Computed values

We ran r2SCAN+rVV10 shifted to the HSE06 gap on Br8 Cd3 Cu2 (space group C2/m, monoclinic) and found that its optical absorption edge at 1 μm⁻¹ (direct transitions only) is 3.18 eV, its theoretical energy difference ΔE (absorption onset minus band gap) is 0.28 eV, its optical absorption edge at 10 μm⁻¹ (direct transitions only) is 4.39 eV, its 589 nm absorption coefficient due to k-conserving transitions is 0.00 per μm and its ideal solar cell efficiency η (thickness L = 0.5 μm, direct absorption) is 2.7 %.